DFT results

Al5NAs3Sb in Cm, #8, Te on the As site (Te(As)) (site 1 of 3), 1 out of 18 by DFT (r2SCAN) => lattice constant a 20.49 Å, lattice constant b 3.920 Å, lattice constant c 5.423 Å, mean distance from the doped site to its 4 nearest neighbours 2.665 Å, change in volume per atom 1.073 %
Cd2Hg2S3Se in Pm, #6, Cl on the Se site (Cl(Se)), 1 out of 4 by DFT (r2SCAN) => lattice constant a 6.005 Å, lattice constant b 4.228 Å, lattice constant c 8.463 Å, mean distance from the doped site to its 4 nearest neighbours 2.903 Å, change in volume per atom 1.254 %
Ca2Pt7GaP3 in F222, #22, Se on the P site (Se(P)) (4-fold site), 1 out of 12 by DFT (r2SCAN) => lattice constant a 5.667 Å, lattice constant b 5.668 Å, lattice constant c 27.40 Å, mean distance from the doped site to its 4 nearest neighbours 2.480 Å, change in volume per atom 1.011 %
Nb2CuAl3 in R-3m, #166, Pb on the Al site (Pb(Al)), 1 out of 12 by DFT (r2SCAN) => lattice constant a 5.180 Å, lattice constant c 11.96 Å, mean distance from the doped site to its 6 nearest neighbours 2.664 Å, change in volume per atom 2.664 %